Ba2Mn2Sb2O (P63/mmc), -1% uniaxial strain along [0001] by GGA-PBE → net spin moment 1.4 μB/atom
CoNiCu (I4mm), +1% biaxial strain in the (100) plane by GGA-PBEsol → net spin moment 0.7 μB/atom
Fe3Ni3Se8 (C2/m), -4.5% biaxial strain in the (001) plane by DFT-LDA → net spin moment 0.0 μB/atom
FeMnO₆Sr₂ (P4/mmm, no. 123), +1.5% (001) biaxial strain by GGA-PBEsol → net spin moment 0.7 μB/atom
Mn (Im3̄m, no. 229), at 9 GPa by GGA-PBEsol (remark: doubtful) → net spin moment 0.5 μB/atom
Fe₂Mn (Fmmm, no. 69) by LAK → net spin moment 2.8 μB/atom
CrCuFeNi (P4mm, no. 99) by optB86b-vdW → net spin moment 0.6 μB/atom
CaMn₃O₁₂Zr₄ (Im3̄, no. 204) by r²SCAN → net spin moment 0.2 μB/atom